Computed values

GeTiO4 (Cc) | DD-r2SCANH | computed lowest direct bandgap 8.574 eV
ordered AlAs0.5Sb0.5 (R3m), +3% uniaxial strain parallel to [0001] | MVS | computed lowest direct bandgap 1.557 eV
SrAg2PbCl6 (R-3), -1.5% uniaxial strain parallel to [1-100] | DFT-PBEsol | computed lowest direct bandgap 3.295 eV
PbTi2SnO6 (R3m) | DFT-HSE06 (remark: doubtful: the cells may differ in a second way, such as a distortion that only some of them made, so their differences needn't come from the stated change) | computed lowest direct bandgap 2.934 eV